Within HSE, the inner-shell 1s electrons of B atoms in AlB2-type ScB$_{2}$ is found to have a binding energy E$_{B}$ (E$_{F}$ = 0) of 186.68 eV.
MgAl2SnO6 in R3 was studied in r²SCAN, where its position of the strongest infrared absorption band equals 539 cm^-1, its intensity of the strongest IR band equals 1717 km/mol, its infrared intensity sum equals 7518 km/mol and its ω$_{LO}$,max equals 794 cm^-1.